Simulation summary

compound; space group; theory; Fröhlich-model mass m* of valence-band holes [m_e]; Frohlich mass (electron) [m_e]
Sr2MgSb2; Cmc21; r2SCAN; 0.60; 0.37